Simulation summary

Calculations on monoclinic Zn3AsI3 [Pm] with r²SCAN+rVV10 yield a distance to the next valence band of 0.14 eV.
With r²SCAN+rVV10, we obtain for C15H12N2O [P-1] a distance to the next valence band of 0.06 eV.